We ran TASK on r²SCAN geometries on heavily doped AlAs (F-43m) with 3.12% substitution of Al by Zn ([Zn] = 6.8×10²⁰ cm⁻³) (periodic array of neutral dopants, at the undoped r2SCAN lattice, no spin-orbit coupling) (remark: the same calculation in HSE06 missed its lab check) and found that its m*_h,opt is 0.561 mₑ and its intraband plasma frequency is 1.30 eV.